{"compound": "Ga2Al3P4As", "space_group": "Imm2", "system": "+1.2% biaxial strain in the (010) plane", "method": "SevenNet-0 (machine-learned potential)", "cell volume per atom [Å3/atom]": 21.6}
{"compound": "Pb2Sn2Se2TeS", "space_group": "Cm", "system": "-1.6% uniaxial strain parallel to [010]", "method": "HSE06", "remark": "doubtful: the cells may differ in a second way, such as a distortion that only some of them made, so their differences needn't come from the stated change", "cell volume per atom [Å3/atom]": 28.9}
{"compound": "WNbC2", "space_group": "Pmm2", "system": "on the lattice of WMoC2", "method": "HISS", "minimum optical phonon frequency ω_min at the Γ point (imaginary modes negative) [cm⁻¹]": 190.4}
{"compound": "ZrSnS2Te2", "space_group": "P3m1", "method": "LDA", "formation energy per atom [eV/atom]": -0.75}